First-principles data

Formula, Symmetry, System, Functional, Remark, Site-exchange energy for two neighboring atoms [eV]
La2MnZrS6, P21/c, "Mn and Zr on each other's sites, charge: 0", r²SCAN, -, 0.48
V4P3, Cmcm, "P/V site exchange, charge: 0", r²SCAN, -, 4.91
ZrHf12N7, R-3, "Hf/Zr site exchange, charge: 0", r²SCAN, -, -0.03
Ag2Ta4O11, R-3c, "Ag and Ta on each other's sites, charge: 0", r²SCAN, -, 3.39
VSe, P63/mmc, "Se and V on each other's sites, charge: 0", r²SCAN, "ends as another defect, in which an exchanged atom lies far from the site that it was given", 8.61
Sr4P2Se, Fd-3m, "P/Se site exchange, charge: 0", r²SCAN+rVV10, -, 0.57
double perovskite barium indium tantalate, -, "In/Ta site exchange, charge: 0", r²SCAN, -, 1.07
Ti4CoS8, C2/m, "Co/Ti site exchange, charge: 0", r²SCAN, -, 1.05
HfGeTe, P4/nmm, "Ge/Te site exchange, charge: 0", r²SCAN, -, 2.84
Bi2SrO6, P-31m, "Bi/Sr site exchange, charge: 0", r²SCAN, -, 4.96
InLaOSe2, Aem2, "In/La site exchange, charge: 0", r²SCAN, -, 2.87
Fe4SrBaO8, P-31m, "Ba/Sr site exchange, charge: 0", r²SCAN+U, -, 0.99